We ran DFT (r2SCAN) on tetragonal intermetallic Rh2TiSn (I4/mmm, no. 139) and found that its volume per atom is 15.6 Å³ per atom.